| compound | case | method | remark | EB(Zn 2p3/2) (adsorbate-free surface E_vac = 0, calibrated to one experimental line) [eV] |
|---|---|---|---|---|
| fluorinated wurtzite ZnO(10-10), with 11.9 F per nm² | surface Zn atom (bonded to 2 O and F, and to I of the adsorbate; 1.1 Å below the adsorbate-free surface's top heavy atom) beside reacted SiH2I2 (split into FH2ISi (with F from the slab, with no bond to the surface) and I (on Zn)), coverage 0.75 per nm² | r2SCAN ΔSCF on r2SCAN+rVV10 geometries | its lab check passed, but had no case like this; the surface is metastable, as it has a lower form; its calibration, in a metal, may not carry over; other products may be lower | 1028.15 |